Formula & Space group & Case & Method & Remark & Result \\
\hline
wurtzite CdS & P63mc & interstitial B & DD-RSH-CAM & - & nearest-neighbour B–S distance, charge state +3 1.83 Å; nearest-neighbour B–S distance, charge state +1 1.66 Å; nearest-neighbour B–S distance, charge state 0 1.72 Å \\
3R-molybdenum(IV) sulfide & - & interstitial boron atom (B$_{i}$) & DD-RSH-CAM & - & nearest-neighbour B–S distance, charge state -1 1.71 Å \\
CdI2-type hafnium(IV) sulfide & - & interstitial boron atom (B$_{i}$) & DD-RSH-CAM & the guest may have taken a host atom's site & nearest-neighbour B–S distance, charge state +3 1.84 Å \\
2H-tungsten(IV) sulfide & - & interstitial boron atom (B$_{i}$) & r2SCAN+rVV10 & this charge state isn't settled & nearest-neighbour B–S distance, charge state -2 1.72 Å \\